Al2 Ga1 P2 Sb1 (Imm2), bismuth atom occupying an antimony lattice site (Bi_Sb), sublattice concentration 1/5
functional: DFT-LDA
calculated largest eigenvalue gap in the neighborhood of the Fermi level: 0.583 eV
calculated HOMO-LUMO gap: 0.583 eV

N1 S1 Sc2 (P6₃/mmc), (112̄0) facet, thickness t = 5.0 Å
functional: hybrid DFT (HSE06)
work function Φ: 2.42 eV

Ir1 Rh2 Sc3 Sn3 (P6̄2m), (101̄0) facet, thickness t = 12.8 Å
functional: hybrid DFT (HSE06)
work function Φ: 4.15 eV

Be1 S2 Zn1 (Pna2₁)
functional: DFT (r2SCAN)
formation energy: -1.11 eV/atom

Ge2 O1 Sc4 (I4/mmm), (100) facet, thickness t = 10.3 Å
functional: DFT (PBEsol)
E_surf: 1.33 J/m²

Ni1 Si1 (Pmmn)
functional: OFR2
density of states N(E) averaged over approximately E_F ± 0.4 eV: 0.278 states/eV per atom

Co1 Rh1 (P4/mmm)
functional: WC
density of states N(E) averaged over approximately E_F ± 0.2 eV: 1.788 states/eV per atom
average Fermi velocity: 3.134 10⁵ m/s
spin polarisation in the vicinity of the Fermi level: -4.08 %
maximum site-projected spin moment: 1.647 μB

Bi1 Sb1 Y2 Zr2 (Cmcm)
functional: DFT (r2SCAN)
formation energy: -0.82 eV/atom

As1 Fr1 O6 Te1 (P312), neutral missing oxygen atom (V_O), supercell size: 27 atoms, reference: pure elements
functional: r²SCAN+D3(BJ)
remark: doubtful: the cell isn't fully relaxed
E_f: 2.35 eV

O3 Sr1 Zr1 (Pnma), hafnium atom occupying a strontium lattice site (Hf_Sr), sublattice concentration 1/8
functional: DFT (r2SCAN)
remark: doubtful
substitutional energy: 4.30 eV

Bi2 Hg1 Sn2 (P4/mbm), (100) facet, thickness t = 12.9 Å
functional: MS0
density of states N(E) averaged over approximately E_F ± 0.2 eV: 0.342 states/eV per atom

Cd1 In2 O4 (I4₁/amd), vanadium atom occupying a cadmium lattice site, sublattice concentration 1/4
functional: optPBE-vdW
remark: doubtful: the moment doesn't fit the electron count, so bands are partly filled on this k-mesh
cell spin magnetic moment: 2.11 μB
maximum site-projected spin moment: 1.824 μB